HfO2 [Pca2_1, orthorhombic], Zr-for-Hf substitution, charge -1, spin 1/2, about C1 symmetry, nucleus: Hf with 7 O at 2.04 to 2.27 Å, 3.52 Å from the atom with the most spin
functional: r²SCAN on HSE06 geometries
remark: hardly checked against measurements for such a metal; the electron may be partly the host's own; the isotropic part lacks core polarization
isotropic ¹⁷⁷Hf hyperfine coupling a: 14.0 MHz
axial ¹⁷⁷Hf hyperfine coupling b (A∥ = a + 2b): 0.39 MHz

HfZrO4 [Pc, monoclinic], Au-for-Hf substitution, polar orthorhombic phase, Hf and Zr in alternate (001) planes, charge -2, spin 1/2, about C1 symmetry, nucleus: Hf with 7 O at 2.05 to 2.26 Å, 3.68 Å from the atom with the most spin
functional: hybrid DFT (HSE06)
remark: hardly checked against measurements for such a metal; the isotropic part lacks core polarization
isotropic ¹⁷⁷Hf hyperfine coupling a: 1.64 MHz
axial ¹⁷⁷Hf hyperfine coupling b (A∥ = a + 2b): 0.53 MHz